According to r²SCAN+rVV10, I2La2S (space group R-3m, no. 166) has a field gradient's asymmetry (I) of 0.00, a quadrupole coupling size (I) of 52.1 MHz and a highest NQR line (I) of 15.6 MHz.
At the DFT (r2SCAN) level, Ti2BiAs (space group P63/mmc) (remark: metallic, and in good metals electrons carry most of the heat) shows a bulk over shear modulus of 1.70, a longitudinal sound speed of 4.86 km/s, a transverse sound speed of 2.79 km/s, a mean sound speed of 3.10 km/s, a Debye temperature of 341 K and a minimum lattice thermal conductivity of 0.79 W/(m K).
According to DFT (r2SCAN), La2RuPt3Ga4 (space group P-4m2) has a volume of 19.3 Å³ per atom.
At the DFT (r2SCAN) level, AlCu2PtSc4 (space group R-3m, no. 166) shows a states at Fermi level with spin-orbit coupling of 0.70 per eV per atom and a cohesive energy with spin-orbit coupling of 4.69 eV/atom.
At the DFT (r2SCAN) level, AsHfNi (space group Pnma, no. 62) shows a colour CIELAB (L*) of 75, a colour CIELAB (a*) of 1, a colour CIELAB (b*) of 3 and a colour CIELAB (C*) of 3.
At the DFT (r2SCAN) level, Y3Sc4 (space group C2/m) shows a states at the Fermi level of 1.07 per eV per atom.
According to r²SCAN+U, RbZrVF7 (space group Cmcm) has a field gradient Vzz (Rb) of -5.05 ×10²¹ V/m², a field gradient's asymmetry (Rb) of 0.45, a quadrupole coupling size (Rb) of 16.3 MHz, a highest NQR line (Rb) of 8.42 MHz, a field gradient Vzz (Zr) of -4.32 ×10²¹ V/m² and a field gradient's asymmetry (Zr) of 0.71.
According to DFT (r2SCAN), Ta3Fe8Al (space group P3m1) has a net spin moment (with spin-orbit coupling) of 15.74 μB per formula unit.
At the DFT (r2SCAN) level, ZrNbIn2 (space group P4/mmm) shows a unscreened plasma energy of free electrons of 4.63 eV, a least unscreened plasma energy over polarisations of 4.31 eV, a lowest plasmon of 14.48 eV, a sunlight absorbed by an opaque piece of 45 %, a daylight through a 10 nm film of 31 % and a width of hyperbolic range of 0.00 eV.
According to r²SCAN+rVV10 shifted to the HSE06 gap, MgCl2·6H2O (space group C2/m, no. 12) has a refractive index at long wavelengths of 1.53, an electronic permittivity of 2.35, a refractive index at 589 nm of 1.55, a birefringence at long wavelengths of 0.037, a birefringence at 589 nm of 0.038 and a Abbe number of 59. In experiments on it, the refractive index is 1.495 (bischofite, at 589 nm) and the size of the birefringence is 0.034 (bischofite, at 589 nm).
According to DFT (r2SCAN), Nb4ZnB (space group P4/mcc) has a field gradient Vzz (Nb) of 6.48 ×10²¹ V/m², a field gradient's asymmetry (Nb) of 0.25, a quadrupole coupling size (Nb) of 50.1 MHz, a highest NQR line (Nb) of 8.31 MHz, a field gradient Vzz (Zn) of 1.11 ×10²¹ V/m² and a field gradient's asymmetry (Zn) of 0.00.
According to DFT (r2SCAN), Hf3N8TiZr4 (space group R-3m, no. 166) has an interband ε2 (3 eV) of 1.1 and an interband ε2 (5 eV) of 4.1.
At the DFT (r2SCAN) level, CoRu2Sc3Sn3 (space group P-62m, no. 189) shows a bulk modulus of 128 GPa.
According to DFT (r2SCAN), Ru-99 Moessbauer spectrometry of Hf5Ru4V (space group P4/mmm, no. 123) has a mean isomer shift against Ru metal of -0.09 mm/s.
According to DFT (r2SCAN), Cu2Ge2Zr (space group I4/mmm, no. 139) has a mean Bader charge (Zr) of 1.53 e, a mean Bader charge (Cu) of -0.08 e and a mean Bader charge (Ge) of -0.69 e.
According to r²SCAN+rVV10, C7H8O5 (space group C2/c) has a formation energy of -0.51 eV per atom.
At the DFT (r2SCAN) level, MoVW (space group I4mm, no. 107) shows a colour CIELAB (L*) of 80, a colour CIELAB (a*) of 2, a colour CIELAB (b*) of -2 and a colour CIELAB (C*) of 3.
According to r²SCAN+SOC, Rb2SnP2 (space group Ibam) has a r2SCAN gap with the coupling of 1.66 eV.
According to r²SCAN+rVV10, Al2As3Cs3 (space group P2_1/m, no. 11) has a formation energy of -0.76 eV per atom.
According to DFT (r2SCAN), ScZr2 (space group C2/m) has a states at the Fermi level of 0.99 per eV per atom.
According to DFT (r2SCAN), Al3Nb12V (space group Pmmm, no. 47) has a site moments (V) of 0.95 μB.
At the DFT (r2SCAN) level, La2MgNi2 (space group Cmmm, no. 65) shows a mean Bader basin volume (La) of 25.2 Å³, a mean Bader basin volume (Mg) of 23.7 Å³ and a mean Bader basin volume (Ni) of 21.9 Å³.
At the r²SCAN+rVV10 level, C7H5N4Tl (space group C2/c) shows a shear modulus of 4.4 GPa, a Young's modulus of 12.2 GPa, a Poisson ratio of 0.38, a density of 3.05 g/cm³, a hydrostatic bulk modulus of 16.6 GPa and a universal anisotropy index of 0.52.
According to r²SCAN+rVV10, C20H36N2O4 (space group P-1, no. 2) has a distance to the next valence band of 0.01 eV.